DFT results

Crystal & Symmetry & System & Method & Remark & Result & lab value \\
\hline
Al$_{2}$PAs & R3m & - & PBE+D3(BJ) & - & computed lowest direct band-gap energy E$_{dir}$ 2.090 eV & - \\
NbSSe & R3m & 2D sheet, 1 layer & GGA-PBE & doubtful: it includes the strain energy of another functional's geometry & enthalpy of formation -0.92 eV/atom & - \\
WMo & Pmm2 & - & PET-OMAD-S (machine-learned potential) & - & enthalpy of formation 0.00 eV/atom & - \\
InGaAlAs3 & Imm2 & - & GGA-PBE & - & lattice parameter a 4.155 Å; b lattice parameter 4.161 Å; unit-cell parameter c 17.67 Å; density ρ 4.742 g cm⁻³; mean nearest-neighbour (NN) spacing 2.522 Å; minimum distance between any two atoms 2.491 Å & - \\
Fe$_{3}$Co$_{2}$Ni & P4/mmm & platinum atom occupying an iron lattice site (next to 4 Co, 6 Fe and 4 Ni), 8.33% Pt & AM05 & - & density of states within about 0.4 eV of the Fermi energy 0.952 states/eV per atom; spin polarization near the Fermi level -64.80 %; net spin magnetization integrated over the cell 46.99 μB; maximum site-projected spin moment 2.811 μB & - \\
half-Heusler TaFeSb & F$\bar{4}$3m & (110) surface, 18.9 Å film & WC & doubtful & electron work function 4.05 eV & - \\
RhGe & Pnma & (001) surface, 6.5 Å film & CHGNet 0.3.0 (machine-learned potential) & - & E$_{surf}$ 0.83 J/m^2 & - \\
Fe$_{2}$PtPd & Pmmm & (110) surface, 4.3 Å film & DFT-LDA & - & computed energy band gap 0.00 eV & - \\
K3P & P63/mmc & (0001) surface, 15.2 Å film & r²SCAN & - & electron affinity 1.55 eV & - \\
Li$_{2}$AgAl & F$\bar{4}$3m & lead atom occupying an aluminum lattice site, 1 in 8 & r²SCAN & - & density of states within about 0.4 eV of the Fermi energy 0.309 states/eV per atom & - \\
zinc-blende AlP & F-43m & (110) surface, 7.8 Å film & GGA-PBE & - & E$_{surf}$ 0.89 J/m^2 & - \\
PtAl$_{2}$ & I4/mcm & (100) surface, 15.2 Å film & GGA-PBEsol & doubtful: it includes the strain energy of another functional's geometry & E$_{surf}$ 1.55 J/m^2 & - \\
MoGeSi & Cmcm & (001) surface, 11.6 Å film & PW91 & - & density of states within about 0.2 eV of the Fermi energy 0.571 states/eV per atom & - \\
GaBP2 & R3m & neutral P vacancy (next to 3 B and 1 Ga), under +1% of biaxial strain in the (0001) plane ({111} on the underlying cubic axes), 28-atom cell & GGA-PBE & - & average outward breathing displacement of the defect's nearest neighbours 0.226 Å; largest atomic shift in the host crystal 0.605 Å & - \\
In$_{2}$AlBO$_{6}$ & R32 & - & HSE06@PBE & - & computed energy band gap 3.73 eV & - \\
quartz-type GeO$_{2}$ & - & (0001) surface, 9.6 Å film & HSE06@PBE & - & computed energy band gap 5.10 eV & bulk GeO2 (hexagonal, quartz type, P3121): band gap = 6.6 eV \\